DFT results

Formula & System & Functional & Remark & Result \\
\hline
C(CH2CH3)CH2CHCHCHCH ring adsorbed on Ru(10-15) & - & r²SCAN+rVV10//rev-vdW-DF2 & the same calculation in rev-vdW-DF2 missed its lab check & formation energy relative to CH4(g) and H2(g) 5.24 eV \\
an interstitial O2 molecule in amorphous In2O3 & at a site beside a void where it rests at charge 0 as a triplet O2 molecule, with O bonded to no metal, and O bonded to no metal, Fermi level at the conduction band minimum, against O2 gas & HSE & a learned potential made the glass; not checked against measurements, and a related check on crystals missed; without dispersion; one site in one model & charged-state formation energy (q = 0) 0.97 eV; charged-state formation energy (q = -1) 1.41 eV \\
Rh(CH2CHCH2) on MnP-type RhSi(011), Si-terminated, in the b < a < c axis setting & - & optB88-vdW//rev-vdW-DF2 & the same calculation in rev-vdW-DF2 missed its lab check & formation energy with Rh(s), CH4(g) and H2(g) as reference states 2.06 eV \\
MoO adsorbed on (112)-oriented, Si-terminated tetragonal MoSi2 after prior adsorption of 12.1 O atoms/nm² & surface cell area 1.24 nm² & rev-vdW-DF2 & this method missed its lab check on clean surfaces; the surface itself rearranges; the layer rearranges into a higher form than its reference, and a lower one may exist; an adsorbed atom has sunk below the surface; the layer has a lower arrangement that the search missed; may include a further rebuilding of the surface & formation energy with Mo(s), H2O(g) and H2(g) as reference states 0.83 eV; change in adsorbate binding energy from the clean surface (positive = weakened, negative = strengthened) 1.45 eV \\
F on O's site in amorphous In-Ga-Zn oxide (In:Ga:Zn = 3:1:1) & at an O site originally bonded to In at 2.06 Å, In at 2.06 Å, In at 2.17 Å, Fermi level at the conduction band minimum, against ½F2 and ½O2 & HSE06 (relaxed in HSE06) & a learned potential made the glass; not checked against measurements; one site in one model & charged-state formation energy (q = -1) -0.58 eV \\
substitutional fluorine impurity (F_O) in an amorphous oxide of In and Ga in the atomic ratio 1:2 & O site with original O–Ga bond lengths of 1.88, 1.94, 2.03 and 2.07 Å, E_F at the CBM, referenced to ½F2 and ½O2 & HSE06 (relaxed in HSE06) & a learned potential made the glass; not checked against measurements; one site in one model; includes a lasting rearrangement of the glass & charged-state formation energy (q = -1) 0.76 eV \\
MoF on the (110) surface of molybdenum & - & RPBE//rev-vdW-DF2 & the same calculation in rev-vdW-DF2 missed its lab check & formation energy with Mo(s), HF(g) and H2(g) as reference states -0.34 eV \\
SiI2CH2CHCH2 adsorbed on Ni/Si-terminated NiSi(111) & - & rev-vdW-DF2 & this method missed its lab check & formation energy relative to CH4(g), SiH4(g), HI(g) and H2(g) -1.21 eV \\